Simulation summary

- a free-standing (01-12) film of 8 cation layers cut from α (corundum, R-3c) Al2O3, indexed on a 4.8 × 4.8 × 13.0 Å cell, 2×2 cell, bare, doped with 2 Mg for Al and 1 O vacancy per 97 Å² cell, dopants in the middle layers: r2SCAN on r2SCAN+rVV10 geometries (remark: not checked against measurements) solution energy (taking up rock-salt MgO and giving off corundum) 1.611 eV per Mg, magnitude of the doping-induced change in the vacuum-level step 0.28 eV
- 2-atom tin cluster supported on bare β-Si$_3$N$_4$(0001), lowest-energy structure found, unreacted with the surface: rev-vdW-DF2 (remark: the same calculation in r2SCAN+rVV10 missed its lab check; the program warned about an electronic state; the surface is metastable, as it has a lower form) binding energy per atom relative to free atoms (positive = bound) 4.18 eV